DFT results

Q: What does r2SCAN + a Boltzmann size-effect model give for YNi2Si2 in No. 139 ((101)-oriented single crystal, current direction [010], completely diffuse boundary scattering at the surfaces) (remark: not checked against measurements; its bulk resistivity comes from a calculation that missed its lab check)?
A: The ρ_film (5 nm, 295 K) is 35.2 μΩ cm, the ρ_film (10 nm, 295 K) is 27.9 μΩ cm and the ρ_film (20 nm, 295 K) is 24.2 μΩ cm.

Q: What does r2SCAN + a Boltzmann size-effect model give for LuNi2Si2 in No. 139 ((111)-oriented single crystal, current direction [1-10], completely diffuse boundary scattering at the surfaces) (remark: not checked against measurements; its bulk resistivity comes from a calculation that missed its lab check)?
A: The ρ_film (5 nm, 295 K) is 30.0 μΩ cm, the ρ_film (10 nm, 295 K) is 25.4 μΩ cm and the ρ_film (20 nm, 295 K) is 22.9 μΩ cm.

Task: estimate the r2SCAN + a Boltzmann size-effect model result for L21 ScNi2In (single-crystalline, (001) top surface, in-plane current with I ⟂ [110], specularity parameter p = 0 at all surfaces) (remark: not checked against measurements; its bulk resistivity comes from a calculation that missed its lab check).
Answer: ρ_film (5 nm, 295 K) 21.1 μΩ cm, ρ_film (10 nm, 295 K) 18.0 μΩ cm and ρ_film (20 nm, 295 K) 16.3 μΩ cm

Task: estimate the PBEsol + a Boltzmann size-effect model result for MoPt2 in No. 71 ((100)-oriented single crystal, current direction [010], completely diffuse boundary scattering at the surfaces) (remark: not checked against measurements; its bulk resistivity comes from a calculation that missed its lab check; the lattice has imaginary phonons at 295 K in one or more functionals).
Answer: ρ_film (5 nm, 295 K) 31.8 μΩ cm, ρ_film (10 nm, 295 K) 24.6 μΩ cm and ρ_film (20 nm, 295 K) 20.9 μΩ cm

Q: What does r2SCAN + a Boltzmann size-effect model give for YPd in Cmcm ((101) top surface, current along [10-1], single crystal with fully diffuse surfaces) (remark: not checked against measurements; its bulk resistivity comes from a calculation that missed its lab check)?
A: The ρ_film (5 nm, 295 K) is 26.4 μΩ cm, the ρ_film (10 nm, 295 K) is 19.7 μΩ cm and the ρ_film (20 nm, 295 K) is 16.0 μΩ cm.

Q: What does r2SCAN + a Boltzmann size-effect model give for HfCo2Si2 in No. 139 (single-crystalline, (110) top surface, in-plane current with I ⟂ [1-10], specularity parameter p = 0 at all surfaces) (remark: not checked against measurements; its bulk resistivity comes from a calculation that missed its lab check)?
A: The ρ_film (5 nm, 295 K) is 13.9 μΩ cm, the ρ_film (10 nm, 295 K) is 10.8 μΩ cm and the ρ_film (20 nm, 295 K) is 9.13 μΩ cm.

Task: estimate the PBEsol + a Boltzmann size-effect model result for D022 niobium trialuminide (Strukturbericht D0_22, monocrystalline, zero surface specularity, mean over crystallographic orientations) (remark: not checked against measurements; its bulk resistivity comes from a calculation that missed its lab check).
Answer: ρ_film (5 nm, 295 K) 90.6 μΩ cm, ρ_film (10 nm, 295 K) 60.0 μΩ cm, ρ_film (20 nm, 295 K) 42.5 μΩ cm and ρ_film (50 nm, 295 K) 30.4 μΩ cm

Q: What does RPBE + a Boltzmann size-effect model give for Ni3Sn in No. 59 (orientation-averaged, single crystal, totally diffuse boundaries (p = 0), setting with a < b) (remark: not checked against measurements; its bulk resistivity comes from a calculation that missed its lab check)?
A: The ρ_film (5 nm, 295 K) is 19.5 μΩ cm, the ρ_film (10 nm, 295 K) is 14.4 μΩ cm, the ρ_film (20 nm, 295 K) is 11.7 μΩ cm and the ρ_film (50 nm, 295 K) is 10.1 μΩ cm.

Q: What does r2SCAN + a Boltzmann size-effect model give for auricupride (Cu3Au) (single-crystalline, (001) top surface, in-plane current with I ⟂ [100], specularity parameter p = 0 at all surfaces) (remark: not checked against measurements; its bulk resistivity comes from a calculation that missed its lab check)?
A: The ρ_film (5 nm, 295 K) is 9.14 μΩ cm, the ρ_film (10 nm, 295 K) is 6.66 μΩ cm and the ρ_film (20 nm, 295 K) is 5.05 μΩ cm.

Q: What does PBEsol + a Boltzmann size-effect model give for B2 IrAl (orientation-averaged, single crystal, diffuse surface scattering (p = 0)) (remark: not checked against measurements; its bulk resistivity comes from a calculation that missed its lab check)?
A: The ρ_film (5 nm, 295 K) is 23.0 μΩ cm, the ρ_film (10 nm, 295 K) is 14.7 μΩ cm, the ρ_film (20 nm, 295 K) is 9.88 μΩ cm and the ρ_film (50 nm, 295 K) is 6.34 μΩ cm.

Task: estimate the r2SCAN + a Boltzmann size-effect model result for B19 WIr in Pmma ((010) top surface, current in that plane and perpendicular to [100], single crystal with fully diffuse surfaces) (remark: not checked against measurements; its bulk resistivity comes from a calculation that missed its lab check).
Answer: ρ_film (5 nm, 295 K) 20.0 μΩ cm, ρ_film (10 nm, 295 K) 15.8 μΩ cm and ρ_film (20 nm, 295 K) 13.6 μΩ cm

Q: What does r2SCAN + a Boltzmann size-effect model give for B2 NiAl in Pm-3m (averaged over orientations, single crystal with fully diffuse surfaces) (remark: not checked against measurements; its bulk resistivity comes from a calculation that missed its lab check)?
A: The ρ_film (5 nm, 295 K) is 12.9 μΩ cm, the ρ_film (10 nm, 295 K) is 9.43 μΩ cm, the ρ_film (20 nm, 295 K) is 7.46 μΩ cm and the ρ_film (50 nm, 295 K) is 6.15 μΩ cm.

Task: estimate the r2SCAN + a Boltzmann size-effect model result for ZrCo2Si2 in No. 139 ((111)-oriented single crystal, current direction [1-10], completely diffuse boundary scattering at the surfaces) (remark: not checked against measurements; its bulk resistivity comes from a calculation that missed its lab check).
Answer: ρ_film (5 nm, 295 K) 30.1 μΩ cm, ρ_film (10 nm, 295 K) 23.9 μΩ cm and ρ_film (20 nm, 295 K) 20.5 μΩ cm

Task: estimate the r2SCAN + a Boltzmann size-effect model result for Rh2Si in No. 62 ((110)-oriented single crystal, current direction [1-10], completely diffuse boundary scattering at the surfaces) (remark: not checked against measurements; its bulk resistivity comes from a calculation that missed its lab check).
Answer: ρ_film (5 nm, 295 K) 76.9 μΩ cm, ρ_film (10 nm, 295 K) 68.7 μΩ cm and ρ_film (20 nm, 295 K) 64.9 μΩ cm

Task: estimate the PBEsol + a Boltzmann size-effect model result for NbAu2 in P6/mmm ((11-20) top surface, current in that plane and perpendicular to [0001], single crystal with fully diffuse surfaces) (remark: not checked against measurements; its bulk resistivity comes from a calculation that missed its lab check; the phonons aren't converged; the lattice has imaginary phonons at 295 K in one or more functionals).
Answer: ρ_film (5 nm, 295 K) 53.4 μΩ cm, ρ_film (10 nm, 295 K) 39.0 μΩ cm and ρ_film (20 nm, 295 K) 31.3 μΩ cm

Q: What does r2SCAN + a Boltzmann size-effect model give for LaPd2Si2 in I4/mmm ((100) top surface, current along [010], single crystal with fully diffuse surfaces) (remark: not checked against measurements; its bulk resistivity comes from a calculation that missed its lab check)?
A: The ρ_film (5 nm, 295 K) is 40.1 μΩ cm, the ρ_film (10 nm, 295 K) is 32.4 μΩ cm and the ρ_film (20 nm, 295 K) is 28.5 μΩ cm.